{"formula": "Ti6O", "sg": "#162", "xc": "r²SCAN", "wavenumber of the lowest-lying optical phonon at the Brillouin zone centre (negative if imaginary) [cm⁻¹]": 154.8}
{"formula": "B7P2Bi3Sb2", "sg": "R3m", "xc": "r²SCAN", "wavenumber of the lowest-lying optical phonon at the Brillouin zone centre (negative if imaginary) [cm⁻¹]": 42.35}
{"formula": "Sn3TeSe5", "sg": "#156", "xc": "BEEF-vdW", "volume [Å³/atom]": 31}
{"formula": "Y3GaN", "sg": "Pm-3m", "xc": "r2SCAN-L", "average DOS within approximately ±0.2 eV of the Fermi level [states/eV per atom]": 0.383}